| Compound | Space group | Theory | Result |
|---|---|---|---|
| Mg2Ge2N3Cl3 | R3 | PBEsol | energy of formation -0.73 eV per atom |
| SiCO4 | C2 | r2SCAN | mean electron mass 0.58 electron masses |